Calculated properties

| Compound | Space group | Case | Theory | Remark | Electron affinity [eV] | experimental value |
|---|---|---|---|---|---|---|
| GaAl2P3 | I-4m2 | (100) slab, 3.9 Å film | PBE+D3 | - | 3.47 | - |
| matlockite-type CaHBr | - | atomically thin sheet, 3 layers | PBE | - | 2.83 | - |
| Ga3P2Sb | P3m1 | (11-20) surface, 6.0 Å film | PBE | - | 4.86 | - |
| rock-salt SrO | Fm-3m | (001) slab, 7.8 Å film | PBEsol | - | 1.22 | SrO (Fm-3m): electron affinity 1 eV |
| SnBiSbTe4 | R-3m | sheet, 2 layers | HSE06 | - | 4.33 | - |
| gamma-SnF2 | P41212 | (001) slab, 12.4 Å film | LDA | - | 2.52 | - |
| PbCdSSe | R3m | (11-20) surface, 6.3 Å film | PBE0@PBE | - | 3.24 | - |
| wurtzite InAs | P63mc | (10-10) surface, 3.7 Å film | LDA | - | 3.83 | InAs (phase not stated): electron affinity 4.9 eV (vacuum-cleaved surface) |
| ordered WS1.5Se0.5 | Pm | atomically thin sheet, 2 layers | LDA | doubtful | 4.11 | - |
| Cs2SiF6 | Fm-3m | (110) surface, 6.3 Å film | vdW-DF2 | - | 1.30 | - |
| HgZrS3 | R-3c | (11-20) slab, 13.2 Å film | WC | - | 5.17 | - |
| Al2SeS | P63mc | sheet, 1 layer | PBE+D3(BJ) | doubtful | 3.94 | - |